First-principles data

alpha-Ge; rev-vdW-DF2; Vickers hardness H_V from an empirical formula 6.276 GPa; longitudinal sound velocity v_l (polycrystalline) 4.740 km s⁻¹; transverse sound velocity v_t of the polycrystalline aggregate 2.885 km s⁻¹; Debye temperature derived from elastic moduli 328.2 K; vs experiment: Vickers hardness 7.5 GPa (single crystal, 300 K), longitudinal speed of sound 5400 m/s, transverse speed of sound 3.1 km/s (293 K), Debye temperature 360 K (diamond, mean value)
cubic GaSb; PBE+D3(BJ); Vickers hardness H_V from an empirical formula 4.592 GPa; longitudinal sound velocity v_l (polycrystalline) 4.071 km s⁻¹; transverse sound velocity v_t of the polycrystalline aggregate 2.345 km s⁻¹; Debye temperature derived from elastic moduli 253.1 K; vs experiment: Knoop hardness 4.4 GPa, longitudinal speed of sound 4.26 km/s (298 K), transverse speed of sound 2.52 km/s, Debye temperature 266 K